InCrF$_4$ in #12
functional: HSE
highest Cr on-site moment magnitude within atom-centered spheres: 2.41 Bohr magnetons

CrPt$_2$Al$_4$ in #166
functional: r²SCAN
ΔH$_f$: -0.9 eV per atom

NdCo2As2 in I4/mmm
functional: r²SCAN
ΔH$_f$: -0.7 eV per atom

Ti$_4$TaBi$_2$ in #140
functional: r²SCAN
DOS at the Fermi level: 0.72 per eV per atom

LaRuIrGe$_2$ in #119
functional: r²SCAN
DOS at the Fermi level: 0.46 per eV per atom

NiGa$_2$CrO$_6$ in #15
functional: r²SCAN+U
calculated band gap E$_g$: 0.0 eV

Sc$_6$NiRu$_2$ in #69, 99Ru Mössbauer spectrum
functional: r²SCAN
δ(Ru) relative to metallic Ru: 0.10 mm/s
quadrupole coupling eQV_zz at the Ru site: 0.28 mm/s
EFG tensor eigenvalue V$_{zz}$ for Ru: 3.63 ×10²¹ V/m²
EFG asymmetry (Ru): 0.08

Ta$_5$Ru$_6$Zn in #65
functional: r²SCAN
Bader partial charge averaged over Ta sites: 1.25 e
Bader partial charge averaged over Ru sites: -1.09 e
Bader partial charge averaged over Zn sites: 0.26 e

RbAgSnTe$_3$ in #11
functional: r²SCAN+rVV10
Ag 4d partial density of states at the Fermi level per eV per Ag atom: 0.026
Sn 5s partial density of states at the Fermi level per eV per Sn atom: 0.10
Sn 5p partial density of states at the Fermi level per eV per Sn atom: 0.005
Te 5s partial density of states at the Fermi level per eV per Te atom: 0.001
Te 5p partial density of states at the Fermi level per eV per Te atom: 0.13

TiNb$_3$Sn$_2$B$_2$ in #156
functional: r²SCAN
EFG tensor eigenvalue V$_{zz}$ for Ti: 2.24 ×10²¹ V/m²
EFG asymmetry (Ti): 0.00
modulus of the titanium nuclear quadrupole coupling e²Qq/h: 13.4 MHz
highest nuclear quadrupole resonance frequency of titanium: 2.87 MHz

Sr$_2$LaNbN$_4$ in #31
functional: r²SCAN
modulus of the lanthanum nuclear quadrupole coupling e²Qq/h: 32.7 MHz
highest nuclear quadrupole resonance frequency of lanthanum: 6.39 MHz
EFG tensor eigenvalue V$_{zz}$ for Nb: 8.87 ×10²¹ V/m²
EFG asymmetry (Nb): 0.33
modulus of the niobium nuclear quadrupole coupling e²Qq/h: 68.6 MHz
highest nuclear quadrupole resonance frequency of niobium: 11.3 MHz

LaCuAl$_{11}$ in #12
functional: r²SCAN
mean atoms-in-molecules (AIM) basin volume for La: 22.4 Å3
mean atoms-in-molecules (AIM) basin volume for Cu: 19.5 Å3
mean atoms-in-molecules (AIM) basin volume for Al: 16.6 Å3

LaCuIn in #189
functional: r²SCAN
atomic volume: 24 Å^3/atom

TaP$_4$S$_6$Cl$_5$ in #2
functional: r²SCAN+rVV10
calculated E$_g$ (direct): 2.32 eV
calculated band gap with SOC: 2.22 eV

CsAg$_2$InBr$_6$ in #146
functional: r²SCAN+rVV10 shifted to the HSE06 gap
calculated E$_{onset}$ − E$_g$: 0.64 eV
direct-transition absorption onset at α = 10 × 10⁴ cm⁻¹: 3.60 eV
α at 589 nm (direct transitions only): 0.00 per μm
ideal solar cell efficiency for a 0.5 μm thick absorber with direct absorption only: 6.6 %

Bi2MgPdO6 in P21/c
functional: r²SCAN
B/G: 1.52
longitudinal speed of sound: 4.63 km/s
shear-wave speed c$_s$: 2.74 km/s
average sound velocity: 3.04 km/s
Debye temperature: 391 K
theoretical minimum κ$_L$: 1.1 W/(m·K)